First-principles data

Calculations on LiNaB₂C₂ in P6̄m2, #187 (uniaxial strain ∥ [0001]: +1%) with DFT-r2SCAN yield a volume per atom of 8.6 A^3/atom. With vdW-DF3-opt2, we obtain for Ir₄AgNi₂ in Imm2, #44 a density of states within about 0.2 eV of the Fermi energy of 1.208 states/eV per atom. With DFT-r2SCAN, we obtain for Bi₂PbBa in Cmcm, #63 a density of states within about 0.2 eV of the Fermi energy of 0.389 states/eV per atom. Calculations on Ag₄SeF₂ in I4/mmm, #139 with HLE17 yield a calculated band-gap energy of 1.63 eV.